At the rev-vdW-DF2//r2SCAN+rVV10 level, the ligand transfer F* + AlCl(CH3)2 → CH3* + AlFCl(CH3), which hands CH3 to the added Al atom (originally bonded to 5 F) on α-AlF$_{3}$(01$\bar{1}$2) with a single AlF$_{3}$ ad-unit (cell area 1.92 nm²) (remark: not checked against measurements) shows a ΔE of the deepest bound state found vs. the separated reactants of -2.72 eV and an E(separated products) − E(most strongly bound state found) of 2.51 eV.